r²SCAN gives BaZnOS (space group Cmcm, No. 63) a rigidity modulus of 39 GPa and an E-modulus of 99 GPa.
r²SCAN predicts that Re₂N (space group P-31m, No. 162) has a magnetic moment of 0.0 μ_B/atom.
r²SCAN gives Ti₄CN₃ (space group R-3m, No. 166) a ΔE_f of -1.7 eV atom⁻¹.
HSE06 predicts that La₇Nb₃W₄O₃₀ (space group R3, No. 146) has an atomic volume of 13 Å³/atom.
r²SCAN predicts that the infinite-layer BaCuO₂(110) surface has a γ_surf of 0.8 J m-2.
r²SCAN gives TlLa4Se3 (space group I4/mmm) an incompressibility of 63 GPa.
r2SCAN+rVV10 predicts that ordered ZnTe₀.₂Se₀.₈ (space group I-4m2, No. 119) has a mass per unit volume of 5.44 g cm⁻³, a decomposition energy (negative if stable) of 14 meV/atom and an atomization energy per atom of 2.93 eV atom⁻¹.
HSE06, on the structure from r2SCAN+U predicts that K2CoV2O7 (space group P-421m) has an electronic dielectric constant of 2.98.
r2SCAN+rVV10 predicts that Cu₃AsTe₄ (space group I-42m, No. 121) (remark: without scattering by electrons; metallic, and in good metals electrons carry most of the heat; the lattice part leaves out scattering by electrons, so may be too high) has a lattice thermal conductivity along the a axis at 300 K from the Boltzmann transport equation with r2SCAN of 6.99 W/(m K), a κ_L along b at 300 K (r2SCAN, phonon BTE) of 6.99 W/(m K), a lattice contribution to the c-axis thermal conductivity at 300 K from Boltzmann transport theory at the r2SCAN level of 5.51 W/(m K), an average lattice thermal conductivity κ_L at 300 K without isotope scattering (Boltzmann transport equation, r2SCAN) of 6.60 W/(m K) and a largest principal value of the r2SCAN BTE lattice thermal conductivity tensor at 300 K of 6.99 W/(m K). As measured, Cu3AsTe4 (phase not stated) has a thermal conductivity of 5.9 W/(m K) (300 K).
linear response in r2SCAN gives C49 TiSi₂ (space group Cmcm, No. 63) a λ_e-ph of 0.21.
HSE06 gives Cd₃BeS₄ (space group I-42m, No. 121) a lattice thermal conductivity along the most conductive direction at 300 K from the Boltzmann transport equation with HSE06 of 7.66 W/(m K).
r²SCAN predicts that the Ta₃SiN(131) surface (space group Cmcm, No. 63) has a γ_surf of 2.0 J m-2.
r²SCAN gives Ba3Pt2Zn2As4 (space group C2/m) a magnetic moment of 0.0 μ_B/atom.
r²SCAN gives MgAl2O4 spinel (space group Fd-3m) a mass per unit volume of 3.59 g cm⁻³, a decomposition energy (negative if stable) of -41 meV/atom and an atomization energy per atom of 6.15 eV atom⁻¹. In experiments on it, the density is 3.6 g/cm³ (spinel, 298 K) and the cohesive energy is 6.101 eV per atom.
r²SCAN gives HfBi (space group Cmcm, No. 63) an atomic volume of 25 Å³/atom.
r2SCAN+rVV10 gives HgNb₆Te₈ (space group P-3, No. 147) an imaginary part of the interband dielectric function averaged over 800–2500 nm of 9.4, a volume-normalized absorption cross-section of a small spherical particle in water, averaged over λ = 700–1350 nm of 2.7 μm² per μm³ and a volume-normalized absorption cross-section of a small spherical particle in water, averaged over λ = 400–700 nm of 10.2 μm² per μm³.
r2SCAN+rVV10 gives the Ge₂Se₃(021) surface (space group P2₁/c, No. 14) a γ_surf of 0.3 J m-2.
r2SCAN+U predicts that delafossite CuFeO₂ has a theoretical direct gap E_g^dir of 1.53 eV.
PBEsol predicts that Hf3O (space group R-3c) has a rigidity modulus of 83 GPa and an E-modulus of 212 GPa.
r²SCAN gives SrNd₂O₄ (space group Fd-3m, No. 227) a largest principal value of the r2SCAN BTE lattice thermal conductivity tensor at 300 K of 10.70 W/(m K).
r²SCAN gives Hf₇Rh₃ (space group P6₃mc, No. 186) an atomic volume of 20 Å³/atom.
HSE06+D3 gives ZnBeS₂ (space group R3m, No. 160) (remark: without LO-TO splitting) an ω_max(Γ) of 605 1/cm.
r²SCAN predicts that GeO₂ (space group I-43m, No. 217) has a max. k_t² of 2.7 %, a maximum longitudinal piezoelectric strain coefficient of 6.1 pC/N, a maximum longitudinal piezoelectric stress coefficient of 0.21 C/m2, a maximum effective transverse piezoelectric coefficient e31,f of 0.18 C/m2, a largest g_33 over all crystal orientations of 162.7 mV m/N and a maximum piezoelectric energy-harvesting FOM (e31,f)²/(ε_0ε_r) of 0.9 GPa.
a fit to the RPA's screening (on r2SCAN's bands) predicts that Li4TiS4 (space group I-42m) has an inverse screening radius of 1.17 Å⁻¹.